[r2SCAN meta-GGA] Ga3Co4V (#139), (101) face: work function = 4.53 eV
[r2SCAN meta-GGA] SnAu4Ag5 (#2), (122) face: work function = 4.70 eV
[r2SCAN meta-GGA] Y5BS4 (C2/m), (101) surface: work function = 2.55 eV
[r2SCAN meta-GGA] orthorhombic nickel germanide (#62), (011) face, non-spin-polarized: work function = 4.74 eV
[r²SCAN+rVV10] Al3AuNb2 (#194), (11-20) face: work function = 4.57 eV
[r²SCAN+rVV10] indium(III) antimonide-IV (#63), (100) face: work function = 4.27 eV [measured: InSb (zinc blende, F-43m): work function = 4.77 eV]
[r2SCAN meta-GGA] Bi2MnY6 (#189), (10-10) face: work function = 3.29 eV
[r2SCAN meta-GGA] Ti3Bi (Cmcm), (110) surface: work function = 4.00 eV
[r2SCAN meta-GGA] Sc6AsS3 (#12), (131) face: work function = 3.18 eV
[r²SCAN+rVV10] Al2Zn3Ba (#63), (201) face: work function = 3.60 eV
[r2SCAN meta-GGA] ScZr2Ga2 (P4/mbm), (100) surface: work function = 3.67 eV
[r²SCAN+rVV10] Y3Te2S2 (C2/m), (001) surface: work function = 4.15 eV